Simulation summary

Calculations on Ti2VMoN2 in Imm2 (-3% uniaxial strain along [001]) with r²SCAN+rVV10 yield a volume of 11.6 Å³/atom.

Calculations on GeSi2 in Imma with r²SCAN yield a volume of 20.9 Å³/atom.

Calculations on AlLi2NaF6 in No. 148 with r²SCAN0 yield a volume of 10.2 Å³/atom.

With PET-OMAD-S (machine-learned potential), we obtain for PbSe2 in I4/mcm (+0.75% uniaxial strain along [100]) a volume of 26.3 Å³/atom.